Computed values

- vacancy-compensated Ba-doped HfO2 in the antipolar Pbca structure, 3.12% Ba on cation sites, 1.56% V_O on O sites, epitaxially strained to the (001) plane of the polar phase at +2% biaxial strain, in its own lowest-energy orientation, single Hf31BaO63 SQS: r2SCAN+rVV10 volume/cation 33.83 Å3, mean in-plane stress (tensile positive) 6.0 GPa
- Pca2₁ Hf0.5Zr0.5O2 with 6.25% Ti on the cation sites, epitaxially strained to the (111) plane of the polar phase at +2% biaxial strain, in its own lowest-energy orientation, single Hf15Zr15Ti2O64 SQS: r2SCAN+rVV10 volume/cation 34.03 Å3, mean in-plane stress (tensile positive) 5.6 GPa
- vacancy-compensated Sr-doped ZrO2 in the antipolar Pbca structure, 3.12% Sr on cation sites, 1.56% V_O on O sites, epitaxially strained to the (111) plane of the polar phase at -1% biaxial strain, in its own lowest-energy orientation, single Zr31SrO63 SQS: r2SCAN+rVV10 volume/cation 33.67 Å3, mean in-plane stress (tensile positive) -2.6 GPa
- noncentrosymmetric orthorhombic Pca2₁ polymorph of Hf0.5Zr0.5O2, film orientation (111), biaxial strain +3%, one Hf16Zr16O64 SQS, switching path: uniform, polar ↔ spacer layer swap: r2SCAN+rVV10 (remark: another path to the same state is lower) volume per cation site (TS) 36.03 Å3, theoretical band gap (at the transition state) 5.07 eV
- ZB GaN containing 25% magnesium and 25% zirconium (cation basis), cell and ions relaxed to zero stress, single Ga24Mg12Zr12N48 SQS cell: r2SCAN+rVV10 volume/cation 25.40 Å3
- In-substituted wurtzite Al0.75Sc0.25N (4.17% cation-site substitution), cell and ions relaxed to zero stress, single Al34Sc12In2N48 SQS cell: r2SCAN+rVV10 volume/cation 22.83 Å3, c/a ratio 1.560, mean wurtzite internal parameter u 0.3895
- Be-substituted polar orthorhombic ZrO2 with Be on 3.12% of cation sites and 1.56% of the O sites vacant to compensate it, (001)-oriented film at -2% biaxial strain, single Zr31BeO63 special quasirandom structure: r2SCAN+rVV10 volume/cation 33.04 Å3, average polar anion displacement relative to the fluorite structure 0.275 angstrom, mean in-plane stress (tensile positive) -9.2 GPa
- Mg-doped Al0.67Sc0.33N in the planar-constrained layered hexagonal phase (6.25% cation substitution, compensating vacancies at 2.08% of N sites), cell and ions relaxed to zero stress, single Al29Sc16Mg3N47 SQS cell: r2SCAN+rVV10 volume/cation 22.13 Å3, c/a ratio 1.239
- Zn/Si co-substituted wurtzite GaN with cation-site fractions of 8.33% Zn and 8.33% Si, cell relaxed to zero stress, single Ga40Zn4Si4N48 SQS, lowest-energy polarization inversion path found with no imposed uniformity, 48 f.u.: r2SCAN+rVV10 volume per cation site (TS) 22.89 Å3, lattice parameter ratio c/a of the transition-state structure 1.653, theoretical band gap (at the transition state) 1.96 eV
- HfO2 in the orthorhombic Pbcn structure with 6.25% Ce substitution on the cation sublattice, epitaxially strained to the (111) plane of the polar phase at +1% biaxial strain, in its own lowest-energy orientation, single Hf30Ce2O64 SQS: r2SCAN+rVV10 volume/cation 35.76 Å3, mean in-plane stress (tensile positive) 1.1 GPa
- nitrogen-doped polar orthorhombic HfO2 (space group Pca2_1), N on 3.12% of anion sites, compensating V_O on 1.56% of O sites, film orientation: (111), biaxial strain: +2%, cell: Hf32O61N2: r2SCAN+rVV10 volume/cation 34.02 Å3, average polar anion displacement relative to the fluorite structure 0.255 angstrom, mean in-plane stress (tensile positive) 7.2 GPa
- wurtzite AlN with Sc on 50% of the cation sites, (0001) film at 0% biaxial strain, one quasi-random Al24Sc24N48 cell, uniform polarization reversal through the layered hexagonal structure: r2SCAN+rVV10 volume per cation site (TS) 22.11 Å3, lattice parameter ratio c/a of the transition-state structure 1.317, theoretical band gap (at the transition state) 1.28 eV
- La-substituted wurtzite AlN (8.33% cation-site substitution), Al44La4N48 SQS (one configuration), (0001) film strained biaxially by 0%, homogeneous +P to -P or reverse switching through the layered hexagonal structure: r2SCAN+rVV10 volume per cation site (TS) 20.82 Å3, lattice parameter ratio c/a of the transition-state structure 1.496, theoretical band gap (at the transition state) 3.00 eV
- La-doped tetragonal (P42/nmc) HfO2 with La on 6.25% of cation sites and compensating vacancies on 1.56% of O sites, cell and ions relaxed to zero stress, single Hf30La2O63 SQS cell: r2SCAN+rVV10 (remark: the tetragonal cell is distorted, and is tetragonal only on average) volume/cation 33.69 Å3
- layered hexagonal Al0.83Sc0.17N doped with 12.5 cat% La, held flat, cell and ions relaxed to zero stress, single Al34Sc8La6N48 SQS cell: r2SCAN+rVV10 volume/cation 23.27 Å3, c/a ratio 1.242
- polar orthorhombic (Pca21) ZrO2 with Mg on 3.12% of the cation sites and compensating vacancies on 1.56% of the O sites, clamped to the polar phase's (001) plane at 0% biaxial strain, in its own lowest orientation, one quasi-random Zr31MgO63 cell: r2SCAN+rVV10 volume/cation 33.89 Å3, mean in-plane stress (tensile positive) 0.0 GPa